Calculated properties

We ran HSE06 on the C-for-Si substitution in the near-interface region of the SiO2/4H-SiC(1-100) stack (4-fold C-coordinated site in 4H-SiC, 2.8 Å away from interface 1) (remark: one site in one model; one charge is only metastable; this method missed its lab check; includes rebonding) and found that its vertical level above valence band of 4H-SiC (charge -1 to 0) is 1.98 eV, its relaxation energy after the vertical transition (charge -1 to 0) is 1.51 eV and its mass-weighted displacement ΔQ between the charge states (0/-1) is 5.7 amu^½ Å.